DFT results

Compound; Space group; System; Functional; Calculated E_gap [eV]
lithium strontium gold oxide LiSr2AuO4; #123; under biaxial strain of -1% in the (001) plane; PBEsol; 1.37